Sr3Y2PuN6 in C2/m by r2SCAN shifted to the HSE06 gap -> theoretical absorption edge offset above E_g 0.24 eV, optical absorption edge at 10 μm⁻¹ (direct transitions only) 1.89 eV, absorption coefficient at 589 nm from direct transitions 6.2 per μm, ideal solar conversion efficiency of a 0.5 micron thick PV cell without phonon-assisted absorption 24.7 %
monoclinic AgCe2Cs3Se6 in C2/m by r2SCAN+rVV10 shifted to the HSE06 gap -> theoretical absorption edge offset above E_g 0.09 eV, optical absorption edge at 10 μm⁻¹ (direct transitions only) 1.74 eV, absorption coefficient at 589 nm from direct transitions 9.8 per μm, ideal solar conversion efficiency of a 0.5 micron thick PV cell without phonon-assisted absorption 29.1 %
Tl2PbHfSe4 in C2/c by r2SCAN+rVV10 shifted to the HSE06 gap -> theoretical absorption edge offset above E_g 1.22 eV, optical absorption edge at 10 μm⁻¹ (direct transitions only) 2.55 eV, absorption coefficient at 589 nm from direct transitions 0.55 per μm, ideal solar conversion efficiency of a 0.5 micron thick PV cell without phonon-assisted absorption 7.3 %
monoclinic CrMn2Tl3F9 in C2/m by r2SCAN+U shifted to the HSE06 gap -> theoretical absorption edge offset above E_g 0.72 eV, optical absorption edge at 10 μm⁻¹ (direct transitions only) 5.63 eV, absorption coefficient at 589 nm from direct transitions 0.00 per μm, ideal solar conversion efficiency of a 0.5 micron thick PV cell without phonon-assisted absorption 2.5 %